Computed values

Compound	System	Functional	Remark	Co 2p3/2 BE shift from the substrate signal [eV]	Initial-state contribution to the Co 2p3/2 core-level shift relative to the substrate peak [eV]	ΔBE_final(Co 2p3/2) vs. substrate peak [eV]
bare Co(0001)	surface Co atom (bonded to 9 Co, and to 2 C of the adsorbate; 0.2 Å above the adsorbate-free surface's top heavy atom; one of 2 alike) beside intact adsorbed RuCp2, coverage 1.19 per nm²	r²SCAN ΔSCF on r²SCAN+rVV10 geometries	its lab check passed, but had no case like this; partly dissociated, with a bond stretched by over 18%; at best metastable, as a reacted form is lower; about the mean of a spin-split line	-0.14	-0.20	0.06